{"formula": "WTiSiC3", "sg": "P3m1, no. 156", "case": "(11-20) facet, film thickness 9.5 Å", "xc": "r²SCAN+SOC", "remark": "doubtful: it includes the strain energy of another functional's geometry", "surface formation energy [J m-2]": 1.98}